DFT results

Compound; System; Functional; Remark; Result
V_O near the a-HfO2/a-InGa3Zn2O8 interface; distance to interface 1 = 0.7 Å, in a-InGa3Zn2O8, nearest neighbors 1 × Ga, 1 × Hf, 1 × Zn; HSE06 hybrid DFT; "one site in one model; a nearby site is lower; a lower state of another sort isn't counted; includes a wider rearrangement of the stack; not converged with the cell's size; a lower structure may be missing; this method missed its lab check"; Hubbard U of the defect level, U_eff, with q = +1 as the middle charge state -1.45 eV
N_O in amorphous In-Ga-Zn-O (In:Ga:Zn = 5:1:3); oxygen site, original nearest neighbors: Zn 1.99 Å, In 2.05 Å, In 2.09 Å; HSE06 (relaxed in HSE06); "a learned potential made the glass; not checked against measurements, and a related check on crystals missed; one site in one model"; effective electron–electron correlation energy U 1.23 eV
an interstitial O2 molecule in amorphous InGaZnO4 (cooled at 3 K/ps); mean over sites beside voids; HSE06 (relaxed in HSE06); "a learned potential made the glass; not checked against measurements, and a related check on crystals missed"; effective electron–electron correlation energy U 0.22 eV
In on Al's site near the interface of amorphous Al2O3 on amorphous InGaZnO4; 0.2 Å into the amorphous InGaZnO4 from interface 1, at a site bonded to 5 O; HSE06 hybrid DFT; "one site in one model; this method missed its lab check"; Hubbard U of the defect level, U_eff, with q = +1 as the middle charge state -0.77 eV